Calculated properties

Formula & Symmetry & System & Method & Result \\
\hline
Ti6CoSe2 & P31m & - & PBEsol & density of states within about 0.4 eV of the Fermi level 0.784 states/eV per atom \\
purple plague (gold dialuminide) & Fm-3m & Ge(Al) center, 1/16 substitution & HSE06 & density of states within about 0.4 eV of the Fermi level 0.236 states/eV per atom \\
Cu4Y3Si2 & C2/m & (001) surface, t_film = 7.7 Å & r2SCAN & work function 3.58 eV \\
TiAu9 & C2/m & In substituting for Au (site 2 of 5), 1 in 27 & r2SCAN & lattice constant a 9.126 Å; lattice constant b 4.076 Å; lattice constant c 9.366 Å; mean distance from the doped site to its 12 nearest neighbours 2.933 Å; change in volume per atom 0.579 % \\